{"formula": "gaseous GaMe2(CH2Ph)", "case": "name: (benzyl)dimethylgallium", "xc": "ωB97X-D3(BJ)", "shortest central atom–ligand distance d(Ga–C) [Å]": 1.968, "maximum centre-to-ligand Ga–C distance [Å]": 1.989, "C-Ga-C bond angle (min.) [degrees]": 118, "widest C–Ga–C angle [degrees]": 123}